{"compound": "I2Br", "space_group": "C2", "system": "-0.5% uniaxial strain along [100]", "method": "evGW0@r²SCAN", "remark": "doubtful: the step to a band edge, which was taken from another method's bands, may not hold here", "theoretical band-gap energy [eV]": 2.78}
{"compound": "monoclinic Pb₇STe₆", "space_group": "C2/m, no. 12", "method": "DFT-HSE06", "theoretical band-gap energy [eV]": 1.06}